DFT results

formula & symmetry & system & theory & result & measured \\
\hline
HfNb$_{2}$CN$_{2}$ & P3m1 & sheared by +2.25% between the [1$\bar{1}$00] and [0001] axes & optB88-vdW & computed band gap E$_{g}$ 0.00 eV & - \\
BaCdFeH$_{6}$ & F$\bar{4}$3m & in the BaSrFeH$_{6}$ lattice & GGA-PBEsol & avg. NN distance r$_{NN}$ 1.843 Å; average distance from the Cd site to its 12 nearest neighbors 2.702 Å & - \\
HgZn3S2Te2 & P3m1 & -2% biaxial strain in the (0001) plane & GGA-PBEsol & cell length a 4.050 Å; unit-cell parameter c 27.50 Å; calculated density 6.088 g/cm3; avg. NN distance r$_{NN}$ 2.435 Å; shortest bond length from Te to its first coordination sphere 2.561 Å; maximum first-shell Te–neighbour separation r$_{max}$ 2.768 Å & - \\
copper(I) bromide-IV & P4/nmm & - & HSE & computed lowest direct bandgap 2.441 eV & CuBr (cubic, F-43m): band gap 2.94 eV (293 K) \\